Simulation summary

## hexagonal intermetallic InGa₂ [P6₃/mmc]
DFT (r2SCAN) results
colour CIELAB (L*): 97
colour CIELAB (a*): 0.00
colour CIELAB (b*): 0.00
colour CIELAB (C*): 0.00

## tetragonal CaRh₂SiP [I4mm]
DFT (r2SCAN) results
colour CIELAB (L*): 76
colour CIELAB (a*): -1
colour CIELAB (b*): 13
colour CIELAB (C*): 13

## orthorhombic titanium gold boride Ti₂AuB₂ [Cmmm]
DFT (r2SCAN) results
colour CIELAB (L*): 75
colour CIELAB (a*): -1
colour CIELAB (b*): 2
colour CIELAB (C*): 2

## YSb4Te7 [P-3m1]
r2SCAN+rVV10 results
colour CIELAB (L*): 82
colour CIELAB (a*): -1
colour CIELAB (b*): 0.00
colour CIELAB (C*): 1

## BaAuGa [P-6m2]
DFT (r2SCAN) results
colour CIELAB (L*): 80
colour CIELAB (a*): -3
colour CIELAB (b*): 3
colour CIELAB (C*): 4

## orthorhombic barium copper arsenide BaCu₅As₃ [Cmcm]
DFT (r2SCAN) results
colour CIELAB (L*): 70
colour CIELAB (a*): -4
colour CIELAB (b*): -4
colour CIELAB (C*): 6

## tetragonal intermetallic YAu₂Zn₄ [P4₂/mnm]
DFT (r2SCAN) results
colour CIELAB (L*): 83
colour CIELAB (a*): 1
colour CIELAB (b*): 0.00
colour CIELAB (C*): 1

## tetragonal intermetallic W₂Rh₉Ga [P4/mmm]
DFT (r2SCAN) results
colour CIELAB (L*): 86
colour CIELAB (a*): -3
colour CIELAB (b*): -3
colour CIELAB (C*): 4

## tetragonal yttrium palladium silver silicide Y₂Pd₃AgSi₄ [P-4m2]
DFT (r2SCAN) results
colour CIELAB (L*): 75
colour CIELAB (a*): 1
colour CIELAB (b*): 8
colour CIELAB (C*): 8

## tetragonal intermetallic W₂Rh₉Cu [P4/mmm]
DFT (r2SCAN) results
colour CIELAB (L*): 87
colour CIELAB (a*): -2
colour CIELAB (b*): 1
colour CIELAB (C*): 2

## CaCu3P2 [C2/m]
DFT (r2SCAN) results
colour CIELAB (L*): 71
colour CIELAB (a*): -1
colour CIELAB (b*): 0.00
colour CIELAB (C*): 1

## orthorhombic intermetallic Fe₅Ga₃ [Cmmm]
DFT (r2SCAN) results
colour CIELAB (L*): 80
colour CIELAB (a*): -1
colour CIELAB (b*): 8
colour CIELAB (C*): 8

## rhombohedral intermetallic Ba₂Pd₅Zn₁₂ [R-3m]
DFT (r2SCAN) results
colour CIELAB (L*): 84
colour CIELAB (a*): 1
colour CIELAB (b*): 7
colour CIELAB (C*): 7

## MgTa2Ru3 [P4/mmm]
DFT (r2SCAN) results
colour CIELAB (L*): 79
colour CIELAB (a*): -1
colour CIELAB (b*): 0.00
colour CIELAB (C*): 1

## tetragonal yttrium copper silicide YCu₂Si₂ [P4/nmm]
DFT (r2SCAN) results
colour CIELAB (L*): 76
colour CIELAB (a*): 0.00
colour CIELAB (b*): -3
colour CIELAB (C*): 3

## SrAg2AlSe4 [I222]
r2SCAN+rVV10 results
colour CIELAB (L*): 49
colour CIELAB (a*): 3
colour CIELAB (b*): -11
colour CIELAB (C*): 11

## trigonal intermetallic Mg₆Ir₂Pd [P-3m1]
DFT (r2SCAN) results
colour CIELAB (L*): 80
colour CIELAB (a*): 4
colour CIELAB (b*): 8
colour CIELAB (C*): 9

## orthorhombic intermetallic Co₂Pt [Cmcm]
DFT (r2SCAN) results
colour CIELAB (L*): 86
colour CIELAB (a*): 0.00
colour CIELAB (b*): 1
colour CIELAB (C*): 2

## L12 Fe3Ga [Pm-3m]
DFT (r2SCAN) results
colour CIELAB (L*): 85
colour CIELAB (a*): 2
colour CIELAB (b*): 8
colour CIELAB (C*): 8

## rhombohedral intermetallic Hf₂V₃Ga [R-3m]
DFT (r2SCAN) results
colour CIELAB (L*): 78
colour CIELAB (a*): 1
colour CIELAB (b*): 1
colour CIELAB (C*): 2

## cubic silver telluride Ag₇Te [Fm-3m]
DFT (r2SCAN) results
colour CIELAB (L*): 88
colour CIELAB (a*): 1
colour CIELAB (b*): 11
colour CIELAB (C*): 11

## orthorhombic intermetallic HfNb₅ [Cmmm]
DFT (r2SCAN) results
colour CIELAB (L*): 77
colour CIELAB (a*): 4
colour CIELAB (b*): 0.00
colour CIELAB (C*): 4

## cubic calcium rhodium arsenide CaRh₄As₁₂ [Im-3]
DFT (r2SCAN) results
colour CIELAB (L*): 77
colour CIELAB (a*): -4
colour CIELAB (b*): -1
colour CIELAB (C*): 4

## orthorhombic intermetallic Mg₂PdCuGa₄ [Amm2]
DFT (r2SCAN) results
colour CIELAB (L*): 82
colour CIELAB (a*): 0.00
colour CIELAB (b*): -2
colour CIELAB (C*): 2

## tetragonal barium lanthanum oxide Ba₃LaO₄ [I4/mmm]
DFT (r2SCAN) results
colour CIELAB (L*): 22
colour CIELAB (a*): -6
colour CIELAB (b*): -7
colour CIELAB (C*): 10

## monoclinic NiSiAsP₂ [Cm]
DFT (r2SCAN) results
colour CIELAB (L*): 73
colour CIELAB (a*): -3
colour CIELAB (b*): 2
colour CIELAB (C*): 3

## hexagonal intermetallic BaIr₂Al₉ [P6/mmm]
DFT (r2SCAN) results
colour CIELAB (L*): 81
colour CIELAB (a*): -4
colour CIELAB (b*): 1
colour CIELAB (C*): 5

## orthorhombic lanthanum nickel germanide LaNi₂Ge [Pmma]
DFT (r2SCAN) results
colour CIELAB (L*): 76
colour CIELAB (a*): -1
colour CIELAB (b*): 4
colour CIELAB (C*): 4

## rhombohedral intermetallic HoAu₃Al₇ [R-3c]
DFT (r2SCAN) results
colour CIELAB (L*): 81
colour CIELAB (a*): 0.00
colour CIELAB (b*): 0.00
colour CIELAB (C*): 0.00

## TaRh3Al2 [P4/mmm]
DFT (r2SCAN) results
colour CIELAB (L*): 79
colour CIELAB (a*): -4
colour CIELAB (b*): 7
colour CIELAB (C*): 8

## tetragonal intermetallic Y₃Au₂Ga [P4/mmm]
DFT (r2SCAN) results
colour CIELAB (L*): 78
colour CIELAB (a*): 1
colour CIELAB (b*): 7
colour CIELAB (C*): 7

## orthorhombic calcium nickel germanide Ca₂Ni₃Ge₅ [Ibam]
DFT (r2SCAN) results
colour CIELAB (L*): 75
colour CIELAB (a*): 3
colour CIELAB (b*): 4
colour CIELAB (C*): 5